When a Cl atom (bonded to Zr) of intact adsorbed ZrCl4 on TiO₂(101) (anatase, clean surface) (coverage 0.86 per nm²) is calculated with HSE06 ΔSCF on r2SCAN+rVV10 geometries (remark: not checked against measurements), the E_B(Cl 2p3/2) − E_B(Cl 2p3/2, Cl bonded to Zr in ZrCl₄ gas) is -2.55 eV.
When interstitial He in zinc-blende ZnS (F-43m) (in the lowest form on its migration path) is calculated with PBEsol (remark: not checked against measurements), the defect relaxation volume for q = 0 is 4.3 Å3.